Simulation summary

1. IGZO (InGaZnO4) (space group P2/m, #10), vacant In site (Va_{In}), Ga and Zn ordered in rows, charge -3, on the In site with 6 O at 2.15 to 2.21 Å, atom: In with 6 O at 2.06 to 2.32 Å, 3.2 Å from the defect: PBEsol ΔSCF on r2SCAN geometries (remark: such values missed their lab check, which had only other elements) In 3d binding energy shift with respect to the corresponding site in the pristine bulk -1.15 eV, In 3d binding energy minus its site-averaged value in the defect-free lattice -1.17 eV